{"formula": "tetragonal PdN2F14", "sg": "No. 87", "xc": "DD-RSH-CAM", "calculated smallest direct gap [eV]": 9.644}
{"formula": "tetragonal FeCu12In3", "sg": "No. 123", "case": "+3% uniaxial strain along [100]", "xc": "PBEsol+DMFT", "largest lasting moment of a d shell in the paramagnet [μB]": 2.391, "largest instantaneous moment of a d shell [μB]": 2.619}
{"formula": "orthorhombic Mn2Cd5Ga", "sg": "No. 55", "xc": "r2SCAN+rVV10", "density of states within about 0.4 eV of the Fermi level [states/eV per atom]": 0.444, "spin polarisation near the Fermi level [%]": -32.90, "largest spin moment on one atom [μB]": 4.075}
{"formula": "SrFeCr2O8", "sg": "P-3m1", "case": "+1% uniaxial strain along [11-20]", "xc": "LDA", "density of states within about 0.4 eV of the Fermi level [states/eV per atom]": 0.266, "spin polarisation near the Fermi level [%]": -98.41, "largest spin moment on one atom [μB]": 3.494}
{"formula": "ZrW2MoSe3S5", "sg": "Pm", "case": "+0.5% uniaxial strain along [100]", "xc": "rev-vdW-DF2", "density of states within about 0.4 eV of the Fermi level [states/eV per atom]": 0.313, "energy relative to the unstrained cell [meV/atom]": 0.235, "uniaxial stress, positive in tension [GPa]": 0.826}
{"formula": "Pb5ZnSe3Te3", "sg": "P3m1", "xc": "MACE-MPA-0 (machine-learned potential)", "formation energy [eV per atom]": -0.4}
{"formula": "rhombohedral ordered Mg0.4Zn0.6S0.8Te0.2", "sg": "No. 160", "xc": "r2SCAN", "hole mass (harmonic mean over directions) [m_e]": 0.422, "median energy of the optical transitions [eV]": 6.447}
{"formula": "tetragonal Co3Pt5", "sg": "No. 123", "xc": "PBEsol+SOC", "net magnetic moment [μB per atom]": 0.9}
{"formula": "tetragonal AgBSe2", "sg": "No. 122", "xc": "PBEsol", "volume [Å³ per atom]": 19}
{"formula": "monoclinic Sn2H2Cl4", "sg": "No. 14", "xc": "r2SCAN+rVV10", "hole mass (harmonic mean over directions) [m_e]": 2.209}
{"formula": "monoclinic Sn4Si9C", "sg": "No. 8", "xc": "BEEF-vdW", "volume [Å³ per atom]": 22}
{"formula": "tetragonal VAu6Zn", "sg": "No. 123", "xc": "r2SCAN", "volume [Å³ per atom]": 17}
{"formula": "orthorhombic Nb4CrB6", "sg": "No. 65", "xc": "r2SCAN", "volume [Å³ per atom]": 11}
{"formula": "In2Si2O7", "sg": "Fd-3m", "case": "+5.4% shear strain between [001] and [110]", "xc": "HSE06", "calculated band gap [eV]": 3.8}
{"formula": "monoclinic ordered InHf0.5Zr0.5F5", "sg": "No. 8", "xc": "r2SCAN", "remark": "doubtful", "hole mass (harmonic mean over directions) [m_e]": 1.378}
{"formula": "As5P3", "sg": "P1", "case": "P1 order with 58% unlike pairs", "xc": "HSE06+D3(BJ)", "remark": "doubtful: it includes the strain energy of another functional's geometry", "energy relative to the P1 order with 75% unlike pairs [meV/atom]": -10.94}